Simulation summary

Calculations on TiNb2Al (space group Fm-3m) with r2SCAN yield a net magnetic moment of 0.43 μB/atom.
With r2SCAN, we obtain for NiAl2ZrN4 (space group Pmm2) (remark: the magnetic order is undecided) a net magnetic moment of 0.00 μB/atom.
Calculations on Sc2Se3 (scandium sesquiselenide) (space group R-3c) with r2SCAN yield a net magnetic moment of 0.00 μB/atom.
Calculations on ordered Ga0.5Al1.5O3 (space group P-1) with r2SCAN yield a net magnetic moment of 0.00 μB/atom.
Calculations on YMnO2(BO3) (space group P-1) with r2SCAN+U yield a net magnetic moment of 0.00 μB/atom.
Calculations on CoGa2 (space group Fm-3m) with LDA yield a net magnetic moment of 0.00 μB/atom.
With r2SCAN+rVV10, we obtain for Bi2Sb (space group R-3m) a net magnetic moment of 0.00 μB/atom.
Calculations on RuInAs2 (space group Cmmm) with r2SCAN+rVV10 yield a net magnetic moment of 0.00 μB/atom.
With r2SCAN, we obtain for Ti2CN (space group R-3m) a net magnetic moment of 0.00 μB/atom.
Calculations on YAgS2 (space group R-3m) with r2SCAN yield a net magnetic moment of 0.00 μB/atom.
Calculations on CrTiNb2S4 (space group P2/c) with r2SCAN+rVV10 yield a net magnetic moment of 0.00 μB/atom.
Calculations on RbCeHgO3 (space group Pmmn) with r2SCAN yield a net magnetic moment of 0.00 μB/atom.
With r2SCAN+rVV10, we obtain for TaCo2As3 (space group P-6m2) a net magnetic moment of 0.00 μB/atom.
With r2SCAN, we obtain for Nb2FeCo (space group C2/m) (remark: the magnetic order is undecided) a net magnetic moment of 0.54 μB/atom.
With r2SCAN+rVV10, we obtain for MoMn3AlAs4 (space group Pm) (remark: the magnetic order is undecided) a net magnetic moment of 0.38 μB/atom.
Calculations on Ti3SiO6 (space group C2) with r2SCAN+U yield a net magnetic moment of 0.00 μB/atom.
Calculations on BaNiC2 (space group P4/mmm) with PBEsol yield a net magnetic moment of 0.00 μB/atom.
With HSE06+D3, we obtain for BeTe4SeO10F4 (space group Pm) a net magnetic moment of 0.00 μB/atom.
With r2SCAN+rVV10, we obtain for B2O2S (space group P1) a net magnetic moment of 0.00 μB/atom.
Calculations on Sr4SiSe2 (space group P63/mmc) with r2SCAN yield a net magnetic moment of 0.00 μB/atom.
Calculations on Ag2Bi2O3 (space group P-1) with r2SCAN+rVV10 yield a net magnetic moment of 0.00 μB/atom.
With r2SCAN, we obtain for La5GdO8 (space group P3m1) a net magnetic moment of 0.00 μB/atom.
With r2SCAN, we obtain for Sc2Cr3S12 (space group C2/m) a net magnetic moment of 0.00 μB/atom.
Calculations on Sn3BN5 (space group P2_1/m) with r2SCAN yield a net magnetic moment of 0.00 μB/atom.
With r2SCAN+U, we obtain for Ca4Ni3CoSi8O24 (space group P2) a net magnetic moment of 0.03 μB/atom.
Calculations on Ca2MgMn2P2O2 (space group I4/mmm) with r2SCAN yield a net magnetic moment of 1.00 μB/atom.
With r2SCAN, we obtain for LiCo2MoN4 (space group I-42m) a net magnetic moment of 0.00 μB/atom.
With HSE06, we obtain for InAlN2 (space group Pna21) a net magnetic moment of 0.00 μB/atom.
Calculations on Sr2CuO3 (distrontium copper trioxide) (space group Immm) with r2SCAN+U yield a net magnetic moment of 0.00 μB/atom.
With r2SCAN, we obtain for Ca2CrNbN4 (space group P2/m) a net magnetic moment of 0.00 μB/atom.
Calculations on LaAl4Si3 (space group P-3) with r2SCAN yield a net magnetic moment of 0.00 μB/atom.
Calculations on Ti4Mo2Mn7 (space group R-3m) with PBEsol yield a net magnetic moment of 0.00 μB/atom.